Calculated properties

CdCrF6 [R-3, no. 148]
functional: r2SCAN+U
magnetic moment at the Cr site: 1.64 Bohr magnetons

Cu2AsS4 [I-42m, no. 121]
functional: r²SCAN
magnetic moment at the Cu site: 0.14 Bohr magnetons
magnetic moment at the S site: 0.06 Bohr magnetons

Pd9PtAu2 [P4/mmm, no. 123]
functional: r²SCAN
magnetic moment at the Pt site: 0.47 Bohr magnetons
magnetic moment at the Au site: 0.03 Bohr magnetons

Pu2OSeBr2 [Pmc21]
functional: r2SCAN+rVV10
magnetic moment at the O site: -0.08 Bohr magnetons
magnetic moment at the Se site: -0.08 Bohr magnetons

Sr2AgRuO6 [R3, no. 146]
functional: r²SCAN
magnetic moment at the Ag site: -0.40 Bohr magnetons
magnetic moment at the Ru site: 1.05 Bohr magnetons

Rb2IrCl6 [Fm-3m, no. 225]
functional: r2SCAN+rVV10
magnetic moment at the Ir site: 0.52 Bohr magnetons
magnetic moment at the Cl site: 0.05 Bohr magnetons

Cr4SnSe8 [F-43m, no. 216]
functional: r²SCAN
magnetic moment at the Cr site: 2.92 Bohr magnetons
magnetic moment at the Sn site: 0.04 Bohr magnetons

Sr2Ca6Pt [Fm-3m, no. 225]
functional: r²SCAN
magnetic moment at the Sr site: 0.08 Bohr magnetons
magnetic moment at the Pt site: 0.04 Bohr magnetons

La2CePt3Sn3 [Amm2, no. 38]
functional: r²SCAN
magnetic moment at the Ce site: 0.96 Bohr magnetons

Na2CaNpCl8 [P2/m, no. 10]
functional: r2SCAN+rVV10
magnetic moment at the Np site: 2.86 Bohr magnetons

Rb4IrO6 [R-3c, no. 167]
functional: r²SCAN
magnetic moment at the Ir site: 0.31 Bohr magnetons

CuV2Se4 [Pm, no. 6]
functional: r²SCAN
magnetic moment at the Cu site: -0.12 Bohr magnetons

CsYMnCl6 [P312, no. 149]
functional: r2SCAN+U+rVV10
magnetic moment at the Mn site: 4.51 Bohr magnetons

CsPuSnI6 [P312]
functional: r2SCAN+U
magnetic moment at the Pu site: 4.93 Bohr magnetons

CoPt3 [P-6m2, no. 187]
functional: r²SCAN
magnetic moment at the Co site: 2.30 Bohr magnetons
experimental value: CoPt3 (Cu3Au type, Pm-3m): ordered moment 1.64 μB (for Co, atomically ordered)

Fe6NiPt [Cmmm]
functional: r²SCAN
magnetic moment at the Ni site: 0.97 Bohr magnetons
magnetic moment at the Pt site: 0.54 Bohr magnetons

Sc6CoZn3 [P21/m, no. 11]
functional: r²SCAN
magnetic moment at the Co site: 1.35 Bohr magnetons

La3MnN5 [I4/mcm]
functional: r²SCAN
magnetic moment at the Mn site: 0.83 Bohr magnetons

Ba3Ta2MoO9 [P-3m1, no. 164]
functional: r2SCAN+U
magnetic moment at the Ta site: -0.13 Bohr magnetons
magnetic moment at the Mo site: 1.57 Bohr magnetons

K4CuZn3F12 [I4/mmm, no. 139]
functional: r2SCAN+U
magnetic moment at the Cu site: 0.81 Bohr magnetons

EuCr2(P2O7)2 [P-1, no. 2]
functional: r2SCAN+U
magnetic moment at the Eu site: 6.72 Bohr magnetons

HfTa3Mn8 [P3m1, no. 156]
functional: r²SCAN
magnetic moment at the Hf site: -0.20 Bohr magnetons

Ni5Ir [P4/mmm, no. 123]
functional: r²SCAN
magnetic moment at the Ir site: 0.62 Bohr magnetons

Pa2PuO6 [P-3m1]
functional: r²SCAN
magnetic moment at the Pa site: 0.39 Bohr magnetons
magnetic moment at the Pu site: 4.43 Bohr magnetons

Na2CaNpF8 [I-4m2, no. 119]
functional: r2SCAN+U
magnetic moment at the Np site: 2.64 Bohr magnetons

CsPbPuCl6 [C2, no. 5]
functional: r2SCAN+U
magnetic moment at the Pu site: 4.72 Bohr magnetons

Sr4CuTi3O12 [Im-3m, no. 229]
functional: r²SCAN
magnetic moment at the Cu site: 0.75 Bohr magnetons

Ba3FeS5 [Pnma, no. 62]
functional: r2SCAN+rVV10
magnetic moment at the Fe site: 3.17 Bohr magnetons

Na2CuMnCl6 [P1, no. 1]
functional: r2SCAN+U
magnetic moment at the Cu site: -0.59 Bohr magnetons
magnetic moment at the Mn site: 4.42 Bohr magnetons

Na2CaFeCl6 [P1, no. 1]
functional: r2SCAN+U
magnetic moment at the Fe site: 3.63 Bohr magnetons

Rb2AmBr6 [C2/m, no. 12]
functional: r2SCAN+rVV10
magnetic moment at the Am site: 5.36 Bohr magnetons

MoP2O7 [Pa-3]
functional: r2SCAN+U
magnetic moment at the Mo site: 1.14 Bohr magnetons